Calculated properties

HSE06 gives a slab model of the (110) surface of Nb1 Pd2 (≈9 Å thick, Nb → Ta substitution at the outermost Nb sites) a work function of 4.80 eV. PBEsol predicts that Pt3 Ru1 (110) (space group P4/mmm) (thickness t = 3.9 Å) has a work function of 5.72 eV.